Within r2SCAN, a Zn atom (bonded to 4 O and 1 H; to 4 O without the defect; 1.84 Å from the defect) at an O vacancy holding one H (charge -1; as H on metal; the missing O was bonded to 1 In, 1 Ga and 1 Zn; nearest metals In at 1.5 Å, Ga at 1.7 Å, Zn at 1.9 Å, Zn at 3.4 Å and Zn at 3.4 Å) in low-density amorphous InGaZnO<sub>4</sub> (5.24 g/cm³) (remark: not checked against measurements; a learned potential made the glass; metals trap two of the electrons, and in HSE06 such forms are almost never as stable as charge +1; without the cell's charged background, about 0.2 eV higher per unit of positive charge; with the core hole its sign may differ) is found to have an initial-state Zn 1s core-level shift (CLS) from the mean Zn binding energy in the defect-free film of 0.24 eV and an initial-state chemical shift of the Zn 1s XPS binding energy from the same atom's defect-free value of 0.36 eV.